Computed values

[r2SCAN] amorphous InGaZnO4, Ga atom (bonded to 4 O; 3.48 Å from the defect) at an O vacancy (charge 0; the missing O was bonded to 3 In and 1 Ga; nearest metals In at 1.7 Å, In at 2.2 Å, Ga at 2.2 Å, In at 2.3 Å and Ga at 3.5 Å) (remark: not checked against measurements; a learned potential made the glass; it may ionize in a larger cell; with the core hole its sign may differ): initial-state Ga 1s binding energy relative to the average for gallium in the defect-free film = -0.03 eV, Ga 1s BE shift (initial state only, same atom, defective minus pristine) = 0.14 eV